| Formula | Space group | Case | experiment | Functional | Remark | Result |
|---|---|---|---|---|---|---|
| CuAu-type NbIr | - | under uniaxial strain of -1% in the [100] direction | - | r2SCAN | - | density of states within about 0.2 eV of the Fermi energy 0.775 states/eV per atom; ⟨vF⟩ 6.459 10⁵ m/s; elastic strain energy 2.025 meV atom⁻¹; uniaxial stress (tension positive) -4.009 GPa |
| Al3NbO7 | No. 63 | - | - | HSE06 | without LO-TO splitting | ω_max(Γ) 1122 1/cm |
| Al4PAsSb2 | No. 160 | - | - | r2SCAN+rVV10 | - | volume 25.2 Å³ per atom |
| Ag2Cu2TiS4 | No. 121 | - | - | HISS | - | calculated band gap 2.87 eV |
| Cd3Se2Te | No. 156 | - | - | r2SCAN+SOC | - | volume 30.9 Å³ per atom |
| PbSn4S5 | No. 12 | - | - | r2SCAN | - | formation energy -0.47 eV atom⁻¹ |
| ordered Mg0.75Cd0.25O | No. 65 | - | - | MACE-MPA-0 (machine-learned potential) | - | G_VRH 81.89 GPa; Hill-averaged Young's modulus 205.4 GPa; ν (Hill average) 0.254; longitudinal sound velocity vl (polycrystalline) 7.169 km s⁻¹; transverse sound velocity vt of the polycrystalline aggregate 4.114 km s⁻¹; Debye temperature ΘD from the average sound velocity 617.5 K |
| tau-MnAl | - | - | - | HSE06 | doubtful; without LO-TO splitting | ω_max(Γ) 267 1/cm |
| wurtzite ZnO | - | - | band gap 3.37 eV (wurtzite) | LAK | - | calculated band gap 1.48 eV |
| Si3C | No. 157 | - | - | HSEsol | - | calculated band gap 1.42 eV |
| InAl3P3N | No. 156 | - | - | r2SCAN+D3(BJ) | - | volume 18.8 Å³ per atom |
| LaGa6Zn | No. 123 | - | - | PBEsol | - | electrical resistivity at 300 K 15.5 μΩ-cm |
| MgSc2HfO6 | No. 148 | - | - | DD-RSH-CAM | - | calculated band gap 8.03 eV |
| K3Y2LuTe6 | No. 12 | - | - | HSE06 | doubtful | me* 0.47 m_e |
| CsSbCl6 | R-3 | - | - | PBEsol | - | formation energy -1.15 eV atom⁻¹ |
| Zr2Ti2GeSi | P4mm | - | - | SOGGA | - | density of states within about 0.2 eV of the Fermi energy 0.856 states/eV per atom |